Simulation summary

We ran ωB97M-V/C-PCM//B3LYP-D4 with no outer waters and a literature proton hydration energy on the equilibrium [Ce(NO$_{3}$)(H$_{2}$O)$_{8}$]³⁺ ⇌ [Ce(NO$_{3}$)(OH)(H$_{2}$O)$_{6}$]²⁺ + H$_{2}$O + H⁺ in aqueous solution (ligand, in any protonation state: nitrate) (remark: the same calculation in ωB97M-V/SMD missed its lab check) and found that its pKa at 25 °C is -23.1.
When the aqueous-phase deprotonation step [FeCl$_{3}$(H$_{2}$O)$_{3}$] → [FeCl$_{3}$(OH)(H$_{2}$O)]⁻ + H$_{2}$O + H⁺ is calculated with r2SCAN-D4/SMD//B3LYP-D4 with no outer waters and a literature proton hydration energy (remark: the same calculation in ωB97M-V/SMD missed its lab check; the method's mean absolute error on like measurements is 4.0 log units), the pKa at 25 °C is 2.0.
We ran LC-ωPBE-D3(BJ)/SMD//B3LYP-D4 with no outer waters and a literature proton hydration energy on H⁺ release from aqueous [Mg(C$_{6}$H$_{5}$O$_{2}$)(H$_{2}$O)$_{4}$]⁺ to form dissolved [Mg(C$_{6}$H$_{4}$O$_{2}$)(H$_{2}$O)$_{4}$] (ligand, in any protonation state: catecholate) (remark: the same calculation in ωB97M-V/SMD missed its lab check; the method's mean absolute error on like measurements is 4.1 log units) and found that its pKa at 25 °C is 10.9.
When the aqueous reaction [Y(C$_{6}$H$_{5}$O$_{2}$)(H$_{2}$O)$_{6}$]2+ + H$_{2}$O ⇄ [Y(C$_{6}$H$_{4}$O$_{2}$)(H$_{2}$O)$_{7}$]+ + H+ (ligand, in any protonation state: catecholate) is calculated with PBE0-D3(BJ)/SMD//B3LYP-D4 with no outer waters and a literature proton hydration energy (remark: the same calculation in ωB97M-V/SMD missed its lab check; the method's mean absolute error on like measurements is 4.1 log units), the pKa at 25 °C is 9.7.
We ran PBE0-D3(BJ)/SMD//B3LYP-D4 with no outer waters and a literature proton hydration energy on the aqueous equilibrium [BaF(H2O)7]⁺ ⇌ [BaF(OH)(H2O)4] + 2 H2O + H⁺ (remark: the same calculation in ωB97M-V/SMD missed its lab check; the method's mean absolute error on like measurements is 4.1 log units) and found that its pKa at 25 °C is 16.8.
We ran ωB97M-V/SMD//B3LYP-D4 with no outer waters and a literature proton hydration energy on the acid dissociation [Bi(C$_{6}$H$_{6}$O$_{7}$)(H$_{2}$O)$_{5}$]⁺(aq) ⇌ [Bi(C$_{6}$H$_{5}$O$_{7}$)(H$_{2}$O)$_{4}$](aq) + H$_{2}$O + H⁺(aq) (ligand, in any protonation state: citrate) (remark: this method missed its lab check; the method's mean absolute error on like measurements is 4.1 log units) and found that its pKa at 25 °C is -4.3 and its standard Gibbs energy of reaction at 25 °C is -24.7 kJ/mol.
When the acid dissociation [Ca(C$_{5}$H$_{7}$O$_{2}$)(H$_{2}$O)$_{5}$]⁺(aq) ⇌ [Ca(C$_{5}$H$_{7}$O$_{2}$)(OH)(H$_{2}$O)$_{3}$](aq) + H$_{2}$O + H⁺(aq) (ligand, in any protonation state: acetylacetonate) is calculated with PBE0-D3(BJ)/SMD//B3LYP-D4 with 12 explicit outer waters (remark: the same calculation in ωB97M-V/SMD missed its lab check; the method's mean absolute error on like measurements is 2.2 log units), the pKa at 25 °C is 10.7.
We ran r2SCAN-D4/SMD//B3LYP-D4 with no outer waters and a literature proton hydration energy on [TiO(H$_{3}$SiO$_{4}$)$_{2}$(H$_{2}$O)$_{3}$] = [Ti(H$_{3}$SiO$_{4}$)$_{2}$(OH)$_{3}$(H$_{2}$O)]⁻ + H⁺ in aqueous solution (ligand, in any protonation state: silicate) (remark: the same calculation in ωB97M-V/SMD missed its lab check; the method's mean absolute error on like measurements is 4.0 log units) and found that its pKa at 25 °C is 4.1.
We ran r2SCAN-D4/SMD//B3LYP-D4 with 12 explicit outer waters on [Ta(H$_{3}$SiO$_{4}$)$_{2}$(OH)$_{3}$(H$_{2}$O)] = [Ta(H$_{3}$SiO$_{4}$)$_{2}$(OH)$_{4}$]⁻ + H⁺ in aqueous solution (ligand, in any protonation state: silicate) (remark: the same calculation in ωB97M-V/SMD missed its lab check; the method's mean absolute error on like measurements is 2.6 log units) and found that its pKa at 25 °C is 0.0.
We ran PBE0-D3(BJ)/SMD//B3LYP-D4 with no outer waters and a literature proton hydration energy on [Sn(C$_{2}$O$_{4}$)(OH)$_{2}$(H$_{2}$O)$_{2}$] = [Sn(C$_{2}$O$_{4}$)(OH)$_{3}$(H$_{2}$O)]⁻ + H⁺ in aqueous solution (ligand, in any protonation state: oxalate) (remark: the same calculation in ωB97M-V/SMD missed its lab check; the method's mean absolute error on like measurements is 4.1 log units) and found that its pKa at 25 °C is 0.7.
We ran LC-ωPBE-D3(BJ)/SMD//B3LYP-D4 with no outer waters and a literature proton hydration energy on the aqueous equilibrium [Sc(C6H5O2)(H2O)6]²⁺ ⇌ [Sc(C6H4O2)(H2O)4]⁺ + 2 H2O + H⁺ (ligand, in any protonation state: catecholate) (remark: the same calculation in ωB97M-V/SMD missed its lab check; the method's mean absolute error on like measurements is 4.1 log units) and found that its pKa at 25 °C is -3.2.
We ran PBE0-D3(BJ)/SMD//B3LYP-D4 with no outer waters and a literature proton hydration energy on the acid dissociation [La(C$_{2}$H$_{7}$O$_{7}$P$_{2}$)(H$_{2}$O)$_{7}$]²⁺ ⇌ [La(C$_{2}$H$_{6}$O$_{7}$P$_{2}$)(H$_{2}$O)$_{6}$]⁺ + H$_{2}$O + H⁺ in water (ligand, in any protonation state: 1-hydroxyethane-1,1-diphosphonate) (remark: the same calculation in ωB97M-V/SMD missed its lab check; the method's mean absolute error on like measurements is 4.1 log units) and found that its pKa at 25 °C is 0.2.
When the acid dissociation [Hf(HPO$_{4}$)(H$_{2}$O)$_{6}$]²⁺ ⇌ [Hf(HPO$_{4}$)(OH)(H$_{2}$O)$_{4}$]⁺ + H$_{2}$O + H⁺ in water (ligand, in any protonation state: phosphate) is calculated with ωB97M-V/C-PCM//B3LYP-D4 with no outer waters and a literature proton hydration energy (remark: the same calculation in ωB97M-V/SMD missed its lab check), the pKa at 25 °C is -11.0.
When the reaction [Te(C$_{4}$H$_{3}$O$_{6}$)(OH)$_{4}$]⁻(aq) ⇌ [Te(C$_{4}$H$_{2}$O$_{6}$)(OH)$_{4}$]²⁻(aq) + H⁺(aq) (ligand, in any protonation state: L-tartrate) is calculated with DLPNO-CCSD(T)/CBS//B3LYP-D4 plus ωB97M-V/SMD solvation with no outer waters and a literature proton hydration energy (remark: the same calculation in ωB97M-V/SMD missed its lab check; the method's mean absolute error on like measurements is 4.4 log units), the pKa at 25 °C is 3.3.
We ran r2SCAN-D4/SMD//B3LYP-D4 with no outer waters and a literature proton hydration energy on [Ce(C$_{10}$H$_{13}$N$_{2}$O$_{8}$)(H$_{2}$O)$_{2}$] = [Ce(C$_{10}$H$_{12}$N$_{2}$O$_{8}$)(H$_{2}$O)$_{2}$]⁻ + H⁺ in aqueous solution (ligand, in any protonation state: ethylenediaminetetraacetate) (remark: the same calculation in ωB97M-V/SMD missed its lab check; the method's mean absolute error on like measurements is 4.0 log units; Ce's f orbital was held fixed, which can move it by several kJ/mol) and found that its pKa at 25 °C is 1.6.